HSE06 gives C10H10Br2HgN6O2 (#2) a calculated minimum direct band gap of 3.16 eV, a calculated band gap in the presence of spin-orbit coupling of 3.12 eV and a calculated lowest direct bandgap including spin-orbit interaction of 3.12 eV.